PBEsol run on L12 Cu3Au(311) surface, 5.6 Å film finished: work function Φ = 4.81 eV
MACE-MPA-0 (machine-learned potential) run on AuCuCs2Cl6 (I4/mmm) finished: polycrystalline shear modulus in the Voigt-Reuss-Hill approximation = 6.62 GPa, Hill-averaged Young's modulus = 17.09 GPa, second-order elastic constant C11 = 24.33 GPa, second-order elastic constant C12 = 13.04 GPa, second-order elastic constant C13 = 4.06 GPa, second-order elastic constant C33 = 31.37 GPa
vdW-DF-cx run on Mg3La4Y (P4/mmm), (110) surface, 8.2 Å film finished: N(E) within ~0.2 eV of EF = 1.320 states/eV per atom
PBEsol run on La3Cu4Zn7 (C2/m), neutral La-on-Cu antisite (9-fold site), 28-atom cell, from the pure elements (remark: doubtful: it relaxed to a cell whose proportions differ from the given one's by over 8%) finished: defect formation energy = 1.08 eV
PET-MAD-S 1.6 (machine-learned potential) run on Sr3YZn4 (P4/mmm) finished: B0 = 33 GPa
PBEsol run on IrMnHf2 (P4/mmm) finished: B0 = 206 GPa
r2SCAN run on AlRuIr3Ta3 (I4/mmm) finished: N(E) within ~0.4 eV of EF = 0.651 states/eV per atom
r2SCAN run on Ge13Si (R3), P dopant on a Ge site (PGe) (site 5 of 5), 1 in 52 (remark: doubtful) finished: substitution energy = 0.63 eV
optB86b-vdW run on MgSnO2 (Ama2), (100) surface, 14.5 Å film (remark: doubtful: it includes the strain energy of another functional's geometry) finished: surface energy = 0.75 J/m²
r2SCAN run on CsBr, (10-10) film, about 13 Å thick, with K for the outermost Cs finished: CBM depth below vacuum = 1.01 eV
r2SCAN+rVV10 run on Sn2Ge3SeTe4 (Cm), neutral Ge vacancy (site 3 of 3), 30-atom cell, from the pure elements finished: defect formation energy = 0.21 eV
r2SCAN run on rhombohedral perovskite AlLaO3, Ca dopant on a La site (CaLa), 1 in 8 finished: substitution energy = 3.83 eV